WC gives chalcopyrite AgGaS2 (+1.5% uniaxial strain along [001]) a lowest zone-center optical phonon frequency (negative if imaginary) of 32.47 1/cm.